Crystal; Space group; Case; Method; Remark; Result
CoSi; No. 198; isolated 0.66 nm thick (100) slab, 12-atomic-layer slab, both surfaces Co/Si-terminated and cut 0.87 Å above the next Co/Si layer, ordered F adlayer on the top surface at 5.2 atoms/nm²; PBEsol on rescaled r²SCAN geometries; functionals differ widely on its moments; density of states at the Fermi energy per conductor atom 0.531 states/(eV atom)
OH-terminated α-cristobalite SiO₂(101) with 4.9 single Si-OH groups per nm²; -; gain peak (mostly the O-H stretch of weakly hydrogen-bonded OH bonded to Si) in the infrared difference spectrum (after less before, reacting groups only, field normal to the surface, 20 cm-1 line width) of the step O-H* + SiPh(OMe)3 → O-SiPh(OMe)2* + MeOH, 1.6 nm² per periodic cell; r²SCAN+rVV10; "such values missed their lab check in r2SCAN+rVV10; the product may have lower forms"; harmonic vibrational wavenumber ν̃ 3739 1/cm
CNH₂/C54-TiSi₂(111) (Si-terminated); -; -; rev-vdW-DF2; -; "shortest interfacial C–Si bond, adsorbate C to surface Si 1.87 angstrom; shortest interfacial C–Ti bond, adsorbate C to surface Ti 2.16 angstrom; shortest interfacial N–Si bond, adsorbate N to surface Si 2.06 angstrom; d(C–N) in the adsorbate 1.47 angstrom; longest N-H bond length in the adsorbate 1.03 angstrom"
amorphous InGaZnO₄ (a-InGaZnO₄); -; "O atom (bonded to 1 In, 1 Ga and 2 Zn; 2.85 Å from the defect) at interstitial H (charge -1; as a hydroxyl; nearest metals Zn at 2.4 Å, Zn at 2.5 Å, In at 2.6 Å, Zn at 3.0 Å and Ga at 3.4 Å)"; LAK on r²SCAN geometries; "such values missed their lab check; a learned potential made the glass; metals trap two of the electrons, and in HSE06 such forms are almost never as stable as charge +1"; C_Q(¹⁷O) -2.31 MHz
amorphous ternary oxide containing gallium and zinc in a mole ratio of 1 to 2; -; "Ga atom (bonded to 4 O; 3.25 Å from the defect) at an O vacancy (charge 0; the missing O was bonded to 1 Ga and 2 Zn; nearest metals Zn at 1.4 Å, Ga at 1.5 Å, Zn at 2.2 Å, Ga at 3.2 Å and Ga at 3.5 Å)"; LAK on r²SCAN geometries; "such values missed their lab check; a learned potential made the glass"; ⁷¹Ga NMR quadrupolar coupling parameter C_Q 23.2 MHz
atomic fluorine adsorbed on the Al–Co-terminated (110) surface of CoAl; -; 1.5 F/nm², most stable site; RPBE on rescaled rev-vdW-DF2 geometries; the same calculation in rev-vdW-DF2 missed its lab check on pure metals; adsorption energy (F taken from gaseous HF minus ½ H2, negative if exothermic) -0.64 eV
amorphous ternary oxide containing gallium and zinc in a mole ratio of 2 to 1; -; "Zn atom (bonded to 5 O; 2.98 Å from the defect) at an O vacancy holding one H (charge +1; as H on metal; the missing O was bonded to 3 Ga; nearest metals Ga at 1.8 Å, Ga at 2.0 Å, Ga at 2.3 Å, Zn at 3.2 Å and Ga at 3.3 Å)"; LAK on r²SCAN geometries; "such values missed their lab check; a learned potential made the glass"; ⁶⁷Zn NQCC (C_Q) -17.9 MHz
Zr-doped SnO₂ (P42/mnm, 3.12% of Sn sites substituted, 8.6×10²⁰ cm⁻³); -; periodic dopants in charge state q = 0, undoped lattice parameters from r2SCAN, w/o SOC; TASK on r²SCAN geometries; not checked against measurements; "host-core-aligned shift of the valence band maximum (VBM) with doping -0.004 eV; Bloch character retained by the valence band edge 100 %; projection of the VBM state onto Zr 0.0 %; doping-induced conduction band edge shift (aligned at the host cores) 0.136 eV; retained spectral weight at the conduction band minimum (CBM) 95 %; projection of the CBM state onto Zr 0.4 %"
MoN; Pnma; Ru migration by the vacancy mechanism, on Mo's site, paired with a vacancy of Mo, axes b < c < a; r²SCAN; "not checked against measurements; the perfect host can distort, which makes this less sure; a lower path may be missing; activation energies built on it missed their lab check"; "activation energy for migration in the [010] direction 2.61 eV; upper bound on E_m for in-plane migration in (100) 2.77 eV; upper bound on the migration barrier for three-dimensional diffusion 2.85 eV; energy of the highest solute–vacancy exchange transition state above the lowest-energy solute–vacancy pair 2.56 eV"
Si; -; complex of H in an interstitial position and O in an interstitial position, charge 0, spin 1/2, about Cs symmetry, nucleus: Si with 1 H at 1.72 Å and 3 Si at 2.32 Å, with the most spin; HSE06; "this charge is never the stable one; probably depends on the cell's size; the isotropic part lacks core polarization"; "eigenvalue of A(²⁹Si) closest to zero -48.1 MHz; intermediate-magnitude principal value of the ²⁹Si hyperfine tensor -48.6 MHz; largest-magnitude principal value of the ²⁹Si hyperfine tensor -126 MHz"
gas-phase reaction GeH3F → GeH3 + F; -; -; a collision-limit estimate on CCSD(T)//PBE0-D3(BJ); not checked against measurements; "upper bound on log10(k∞/s⁻¹) at 200 °C -40.3; upper bound on log10(k∞/s⁻¹) at 300 °C -30.3; upper bound on log10(k∞/s⁻¹) at 400 °C -23.2"
gaseous BaCl; -; name: barium monochloride; binary-encounter-Bethe (BEB) theory on Hartree-Fock orbitals with an ωB97M-V threshold; "not checked against measurements; too low, as an outer core shell is left out"; "total EI cross section (8 eV) 3.21 Å²; total EI cross section (10 eV) 4.35 Å²; total EI cross section (12 eV) 5.40 Å²; total EI cross section (15 eV) 7.05 Å²; total EI cross section (20 eV) 8.69 Å²; total EI cross section (30 eV) 9.89 Å²"